Simulation summary

Formula, Symmetry, Case, Method, Remark, Result
cubic Dy2O3, -, interstitial argon atom (Ar_{i}), r2SCAN meta-GGA, the guest may have taken a host atom's site; this charge state isn't settled, Bader charge of the Ar atom (defect charge +2) -0.04 e; Bader charge of the Ar atom (defect charge +1) -0.05 e
monoclinic HfO2, -, "selenium replacing oxygen (Se_{O}), charge +1, spin 1/2, on the O site with 3 Hf at a mean 2.08 Å, about C1 symmetry, nucleus: O with 3 Hf at 2.08 to 2.19 Å, 2.55 Å from the atom with the most spin", DD-PBE0 on HSE06 geometries, this charge is never the stable one, isotropic ¹⁷O hyperfine coupling a -12.7 MHz; axial ¹⁷O hyperfine coupling b (A∥ = a + 2b) -8.05 MHz; quadrupole coupling eQVzz/h of ¹⁷O -1.37 MHz; net spin on the atom (in its Voronoi cell) 0.049 electrons
"SiHCl3* → SiCl3* + H* on Br-precovered, Si-terminated tetragonal MoSi2(112) (6.5 Br/nm²)", -, slab cell with a surface area of 1.24 nm², harmonic transition-state theory on RPBE//rev-vdW-DF2, "the surface itself rearranges; the layer rearranges into a lower form than its reference; the layer has a lower arrangement that the search missed; counts from the reactant's rearranged layer; the top may be too high, as its layer is in a higher form than the reactant's; may be too fast, as any rise to the separated fragments isn't counted; the reactant is unbound in this method, so this means little", log10 of the forward rate constant in s⁻¹ (200 °C) -15.9; log10 of the forward rate constant in s⁻¹ (300 °C) -11.1; log10 of the forward rate constant in s⁻¹ (400 °C) -7.6
In interstitial near the amorphous HfO2/amorphous In3GaZn2O8 interface, -, "on the amorphous HfO2 side of interface 1 at 0.5 Å, 5 O neighbours in the +3 state and 5 O + 1 Zn in the +1 state", HISS, one site in one model; a metastable level in HSE06; includes a wider rearrangement of the stack; the defect moves or rebonds away from this site; not converged with the cell's size; the same calculation in HSE06 missed its lab check, transition level above valence band of amorphous In3GaZn2O8 (+2/+1) 1.95 eV
amorphous Ga-Zn oxide (Ga:Zn = 1:2), -, "O atom (bonded to 4 Zn; 2.46 Å from the defect) at an O vacancy (charge 0; the missing O was bonded to 1 Ga and 2 Zn; nearest metals Zn at 1.3 Å, Ga at 1.6 Å, Zn at 2.2 Å, Zn at 3.4 Å and Ga at 3.4 Å)", r2SCAN meta-GGA, such values missed their lab check; a learned potential made the glass, quadrupole coupling C_Q of ¹⁷O 3.72 MHz; field-gradient asymmetry η 0.32
"HfO2:Sc,H (Pbcn, Sc cation fraction 6.25%, H anion fraction 3.12%)", -, "fully relaxed Hf30Sc2O62H2 supercell, one special quasi-random structure", r2SCAN+rVV10, not checked against measurements, energy relative to the polar Pca21 phase 80.3 meV per formula unit
α-cristobalite SiO2(101) slab with single (Q3) silanols at a coverage of 4.9 nm⁻², -, "surface O atom (bonded to Si, and to Si of the adsorbate; 0.3 Å below the adsorbate-free surface's top heavy atom) beside the adsorbed product of the step O-SiMe(OMe)2* + O3 → O-Si(OMe)2(OOOMe)* (earlier: SiMe(OMe)3 binds at O-H and loses OMe as MeOH), adsorption density 0.61 nm⁻²", HSE06 ΔSCF on r2SCAN+rVV10 geometries, "its lab check passed, but had no case like this; the product may have lower forms", "core-level O 1s binding energy (from the vacuum level of the adsorbate-free surface, calibrated to one measured line) 538.27 eV; core-level O 1s binding-energy shift (relative to the substrate's own line) 0.31 eV"
Sn atom dissolved interstitially in amorphous Ta2O5, -, "charge state q = +2, lowest-energy site per supercell, averaged over supercells", r2SCAN meta-GGA, this method missed its lab check; a learned potential made the glass, distance from Sn to its nearest atom 2.13 Å
Al3Ir, "P6_3/mmc, hexagonal", "freestanding 0.39 nm (0001) film, atomic layers: 3, termination: Al on both faces, as-cut spacing to next Al/Ir layer: 1.32 Å", r2SCAN meta-GGA, "this method missed its lab check on elements' work functions; magnetic here, unlike the bulk, perhaps spuriously", work function 3.96 eV
clean amorphous InGaZnO4 surface, -, "band of the Ga-C stretch of CH3 bonded to Ga (one mode per cell) at the reacting site before the step AlMe2* → AlMe* + Me* (earlier: AlMe3 monomer dissociates at its bond to Me), 1.2 nm² per periodic cell", DFT (PBEsol), "such values missed their lab check in r2SCAN+rVV10; one small patch, and a learned potential made the glass", harmonic wavenumber 577 cm-1
SiH3SiH2SiH2–H bond-breaking step Si3H8* → SiH3SiH2SiH2* + H* on Si-terminated CoSi2(111) with 3.6 CO nm⁻² preadsorbed, -, slab cell with a surface area of 1.12 nm², harmonic transition-state theory on RPBE//rev-vdW-DF2, -, "log10 of the backward rate constant in s⁻¹ (300 °C, per site at unit coverages) 3.8; log10 of the reaction probability per collision from the gas (300 °C, if the layer doesn't block it) -16.0"
"loss of one H atom from adsorbed Ir(CH2CHCH2)3 to the Ir(111) surface, leaving Ir(CH2CHCH2)2(CH2CHCH)* and H*, at an oxygen precoverage of 7.4 atoms per nm²", -, slab cell with a surface area of 1.61 nm², rev-vdW-DF2, "this method missed its lab check on clean surfaces' barriers; the barrier may be too low, as DFT didn't follow the whole path; any barrier to entering the layer is left out", energy of the transition state relative to the gas-phase reactant -0.41 eV
a-InZnO (In:Zn = 2:1), -, "Zn atom (neighbours O at 1.93, 1.99, 1.99 and 2.06 Å; nearest metal Zn at 2.92 Å; 2.44 Å from the defect) at interstitial H (charge +1; as a hydroxyl; nearest metals Zn at 2.4 Å, Zn at 2.6 Å, In at 2.7 Å, In at 2.9 Å and In at 2.9 Å)", r2SCAN meta-GGA, "such values missed their lab check; a learned potential made the glass; the sign means little, as η is near 1", quadrupole coupling C_Q of ⁶⁷Zn -23.6 MHz; field-gradient asymmetry η 0.99
GaN, -, "cadmium–cadmium complex (Cd_{Ga}–Cd_{Ga}), total magnetization (μB): 3 for q = +1, 2 for q = 0", HSE06 hybrid DFT, "the spin is unsure; such barriers missed their lab check, and real ones can be far lower", classical capture barrier from the configuration-coordinate curves (hole capture at charge 0) 0.05 eV
TiAl, P4/mmm, "L10 structure, in shear on (111) along [11-2], other stresses relaxed", r2SCAN meta-GGA, "run without spin, though a magnetic state lies lower at the highest stress; past the first instability in r2SCAN", "lowest phonon frequency (over a small supercell's wavevectors without the translations, negative if imaginary, at 14% shear strain) -1.11 THz; lowest phonon frequency (over a small supercell's wavevectors without the translations, negative if imaginary, at 17.5% shear strain) -2.82 THz"
short-circuited Mo(110)/Hf0.5Zr0.5O2(001)/Mo(110) capacitor with a polar Pca2_1 film, -, "8 cation planes thick, ordered alloy, bcc Mo strained to fit the film, single domain, polarization counted from cubic fluorite, with Si in place of all the outermost cations at its top interface", r2SCAN+rVV10, "not checked against measurements; an interface reacted; such voltages were far off in lab checks, mostly with the wrong sign", "built-in voltage (top electron barrier minus bottom, at zero displacement field) -0.16 V"
β-Si3N4(0001) covered with NH2 (6.0 nm⁻²) and NH (6.0 nm⁻²), -, "band of the bend of NH bonded to two Si (the lower in wavenumber of 2 such; one mode per cell) at the reacting site after the step N-H* + SiHCl3 → N-SiHCl2* + HCl, 1.5 nm² per periodic cell", rev-vdW-DF2, not checked against measurements; the product may have lower forms, "infrared intensity (per cell, field normal to the surface) 1.5 km/mol"
isolated W adatom on Cu(111) with 25% Pt in the top layer, -, -, RPBE, "not checked against measurements; the adatom is metastable, as it's lower once it enters or rearranges the surface; the added element's arrangement is assumed", hopping diffusion barrier in the easiest direction 0.284 eV; barrier for exchange with a surface atom 0.689 eV
clean h-La2O3(0001), -, "reaction LaCl3* + pyridine(g) → LaCl3(py)* (py = pyridine) at a top La atom (originally bonded to 6 O), 1.20 nm² slab cell", HSE06-D3(BJ)//r2SCAN+rVV10, not checked against measurements; a state may be metastable, reaction energy of the ligand's uptake -0.50 eV
cubic BAs, F-43m, Cd on B's site, HSE06 hybrid DFT, not converged with the cell's size; not checked against measurements, transition level above valence band (0/-1) 0.50 eV; transition level below conduction band (0/-1) 1.33 eV
reaction RuF5* → RuF4* + F* on Ru/Si-terminated CsCl-type RuSi(110) with 3.1 N(CH3)2 per nm² preadsorbed, -, slab cell with a surface area of 0.97 nm², optB88-vdW//rev-vdW-DF2, the same calculation in rev-vdW-DF2 missed its lab check on clean surfaces' barriers; an adsorbed state may be short-lived; the saddle has no imaginary mode on a rigid slab, activation barrier from the adsorbed reactant 0.21 eV
amorphous InGaZnO_x (In/Ga/Zn molar ratio 2/1/2), -, metal with a share of the trapped electrons at interstitial H (charge -1; with two electrons trapped on metals), HSE06 on r2SCAN geometries, "such values missed their lab check, which had only other elements; a learned potential made the glass; most sites may ionize in a larger cell; some sites aren't minima in HSE06; most sites include a lasting rearrangement of the glass; most sites are probably less stable than at charge +1", size of the quadrupole coupling C_Q of ¹¹⁵In (mean over the 9 sites where it's bonded to 5 O) 262 MHz
free-standing 2H-MoSe2 monolayer with an adsorbed Fe atom, -, -, r2SCAN+rVV10, such values missed their lab check, transition level above valence band (+1/0) 0.74 eV; transition level below conduction band (+1/0) 0.83 eV; transition level relative to the vacuum level (+1/0) -4.84 eV
clean Mo(110) surface after addition of 7.2 H/nm², -, "recoil ejection of Mo from the surface, 0 K, 0.84 nm² cell, one trajectory: Mo kicked outward along the normal with 8.211 eV, 10 Mo-Mo and 2 Mo-H bonds to the surface, 1.11 Å below the topmost atom", r2SCAN molecular dynamics, -, force pulling the Mo back (at 13.99 fs) 2.81 eV/Å; force pulling the Mo back (at 27.19 fs) 2.27 eV/Å; force pulling the Mo back (at 42.59 fs) 2.52 eV/Å; force pulling the Mo back (at 60.19 fs) 2.53 eV/Å; force pulling the Mo back (at 79.99 fs) 2.23 eV/Å; force pulling the Mo back (at 106.39 fs) 1.51 eV/Å